First-principles data

| Compound | Space group | Method | Remark | Intrinsic Seebeck coefficient along the direction of highest electrical conductivity at 300 K [uV/K] | Intrinsic Seebeck coefficient along the direction of highest electrical conductivity at 600 K [uV/K] | Intrinsic Seebeck coefficient along the direction of highest electrical conductivity at 900 K [uV/K] | Zero-doping Seebeck coefficient at 300 K in the second most conductive principal direction [uV/K] | Zero-doping Seebeck coefficient at 600 K in the second most conductive principal direction [uV/K] | Zero-doping Seebeck coefficient at 900 K in the second most conductive principal direction [uV/K] |
|---|---|---|---|---|---|---|---|---|---|
| Zr2TiPd4As4 | Pm | r²SCAN + spin-orbit coupling | The undoped crystal's own electrons and holes change the coefficient by 10 μV/K or more up to 10²⁰ per cm³ at 300 K, up to 10²¹ at 600 K and up to 10²¹ at 900 K, and the second set's often at heavier doping and lower temperature too. Those values, of which some even have their sign reversed, hang on the overlap, and on giving electrons and holes the same relaxation time. r2SCAN can close a real gap. HSE06 gives these bands no gap | -11 | -10 | -7 | 17 | 34 | 46 |